crystal & system & theory & remark & log10 of the first-order rate constant for reaction of the adsorbed species, in s⁻¹, at 250 °C \\
\hline
a-SiO$_{2}$ (4.1 OH/nm²) & reaction [C6H4N3]* + Mo(CO)6 → [C6H4N3]Mo(CO)5* + CO at a full inhibitor layer of benzotriazole (bound by benzotriazole + OH* → C6H4N3* + H2O; 2.1 per nm²), less one molecule per cell,, supercell area 1.45 nm², p$_{gas}$ = 10 Pa & transition-state theory on optB88-vdW//r2SCAN+rVV10 & not checked against measurements; from a constrained structure, not a true saddle; one patch of a glass that a learned potential made; the reference layer relaxed to a lower form; the slab has a lower form; with estimated vibrations & -0.9 \\